| Crystal | Functional | Remark | Reaction enthalpy at 298 K [kJ/mol] |
|---|---|---|---|
| gas-phase formation of Zr(CH<sub>3</sub>CH<sub>2</sub>O)Cl<sub>3</sub> and HCl from ZrCl<sub>4</sub> and CH<sub>3</sub>CH<sub>2</sub>OH by protonolysis | PBE0-D3(BJ)//ωB97X-D3(BJ) | the same calculation in ωB97M-V missed its lab check on transition metals' reaction enthalpies | -6.1 |
| gas-phase ligand-exchange reaction WBr5 + SiH3N(CH3)2 → W(N(CH3)2)Br4 + SiH3Br | PBE0-D3(BJ)//ωB97X-D3(BJ) | not checked against measurements; strong spin-orbit coupling is left out | -69.3 |
| the gas-phase protolysis WOCl3F + HCl → WOCl4 + HF | CCSD(T)//ωB97X-D3(BJ) | the same calculation in ωB97M-V missed its lab check on transition metals' reaction enthalpies | 17.7 |
| VCl<sub>4</sub> + Zn(C<sub>2</sub>H<sub>5</sub>)<sub>2</sub> → V(C<sub>2</sub>H<sub>5</sub>)Cl<sub>3</sub> + Zn(C<sub>2</sub>H<sub>5</sub>)Cl (gas-phase ligand exchange) | PW6B95-D3(BJ)//ωB97X-D3(BJ) | not checked against measurements | -59.1 |